DFT results

## Li4YbAs2 (R-3m)
PBEsol results
remark: metallic, and in good metals electrons carry most of the heat
Debye mean of the sound speeds: 3.03 km/s
highest sound speed in any direction: 4.71 km/s
lowest sound speed in any direction: 2.41 km/s
acoustic impedance of a polycrystal: 21.3 MRayl
least lattice thermal conductivity at 300 K by Cahill's model: 0.77 W/(m K)

## RbV2HTe2 (P4/mmm)
r2SCAN results
Debye mean of the sound speeds: 2.45 km/s
highest sound speed in any direction: 4.28 km/s
lowest sound speed in any direction: 2.08 km/s
acoustic impedance of a polycrystal: 18.9 MRayl
least lattice thermal conductivity at 300 K by Cahill's model: 0.53 W/(m K)

## NaCuSe (P4/nmm)
r2SCAN results
Debye mean of the sound speeds: 2.41 km/s
highest sound speed in any direction: 4.40 km/s
lowest sound speed in any direction: 1.73 km/s
acoustic impedance of a polycrystal: 19.5 MRayl
least lattice thermal conductivity at 300 K by Cahill's model: 0.62 W/(m K)

## SrZnOSe (P63mc)
r²SCAN+rVV10 results
Debye mean of the sound speeds: 2.80 km/s
highest sound speed in any direction: 4.81 km/s
lowest sound speed in any direction: 2.44 km/s
acoustic impedance of a polycrystal: 23.4 MRayl
least lattice thermal conductivity at 300 K by Cahill's model: 0.67 W/(m K)

## ZnBe2N2 (I4/mmm)
r²SCAN+rVV10 results
Debye mean of the sound speeds: 2.19 km/s
highest sound speed in any direction: 11.38 km/s
lowest sound speed in any direction: 0.67 km/s
acoustic impedance of a polycrystal: 27.1 MRayl
least lattice thermal conductivity at 300 K by Cahill's model: 1.28 W/(m K)

## YCo4P3 (P4/mmm)
PBE results
remark: metallic, and in good metals electrons carry most of the heat
Debye mean of the sound speeds: 4.28 km/s
highest sound speed in any direction: 7.08 km/s
lowest sound speed in any direction: 3.51 km/s
acoustic impedance of a polycrystal: 45.2 MRayl
least lattice thermal conductivity at 300 K by Cahill's model: 1.20 W/(m K)

## LiSbO3 (C2/m)
r2SCAN results
Debye mean of the sound speeds: 3.10 km/s
highest sound speed in any direction: 7.16 km/s
lowest sound speed in any direction: 1.74 km/s
acoustic impedance of a polycrystal: 27.4 MRayl
least lattice thermal conductivity at 300 K by Cahill's model: 1.07 W/(m K)

## Li2In3 (P4/m)
PBEsol results
remark: metallic, and in good metals electrons carry most of the heat
Debye mean of the sound speeds: 2.00 km/s
highest sound speed in any direction: 3.57 km/s
lowest sound speed in any direction: 1.68 km/s
acoustic impedance of a polycrystal: 19.2 MRayl
least lattice thermal conductivity at 300 K by Cahill's model: 0.49 W/(m K)